Calculated properties

HSE predicts that Al₇PSb₆ [I4̄m2] (+0.5% uniaxial strain parallel to [100]) has a theoretical electronic band gap of 1.42 eV.
HSE03 gives HfSn₃S₆Se₂ [P3m1] a theoretical electronic band gap of 1.01 eV.
HSE06+D3 gives SnPtSSe₃ [Pm] a theoretical electronic band gap of 1.17 eV.
Experimentally, unstrained ZnTe (F-43m) has a band gap of 2.26 eV (bulk). HISS gives cubic ZnTe (shear strain of +3.6% between the [110] and [001] directions) a theoretical electronic band gap of 2.51 eV.
WC predicts that In3GaAs3P [P4/mmm] has a theoretical electronic band gap of 0.00 eV.
HSE predicts that RbKPb2P2 [P3m1] has a theoretical electronic band gap of 0.86 eV.
Experimentally, unstrained CrSi2 (C40 hexagonal, P6222) has a band gap of 0.35 eV (indirect). LC-ωPBE gives hexagonal CrSi₂ (biaxial ε_∥ = -1.5%, (0001) plane) a theoretical electronic band gap of 5.92 eV.
OFR2 gives Ni₃CoInBi [P6̄m2] a theoretical electronic band gap of 0.00 eV.